Computed values

The reaction O-H* + Hf(NMe2)4 → O-Hf(NMe2)3* + HNMe2 (Hf(NMe2)4 = tetrakis(dimethylamido)hafnium) at a full inhibitor layer of 1,2-ethanedithiol (bound by ethanedithiol + OH* → C2H5S2* + H2O; 3.3 per nm²), less one molecule per cell, on amorphous HfO$_{2}$ surface bearing 6.7 OH groups per nm² (simulation cell cross-section 1.19 nm²) was studied in ωB97M-V//r2SCAN+rVV10 (remark: not checked against measurements; one patch of a glass that a learned potential made), where its reaction energy (from the separated reactants to the adsorbed products) equals -2.03 eV and its reaction energy (from the separated reactants to the separated products) equals -1.71 eV.